First-principles data

r2SCAN+rVV10 predicts that dicarbonyl(methylcyclopentadienyl)(nitrosyl)molybdenum adsorbed on methylated amorphous SiO2 (a model of SiOCH), with 2.8 Si-CH3 and 1.4 OH per nm² (1.45 nm² cell) (remark: one patch of a glass that a learned potential made; the slab may have a lower form) has a dipole moment change per cell upon adsorption (positive end outward = positive) of -0.37 e Å, a vibrational zero-point term in the adsorption energy of 0.04 eV and a harmonic-limit adsorption entropy at 250 °C, 1 bar of -203 J/(mol K).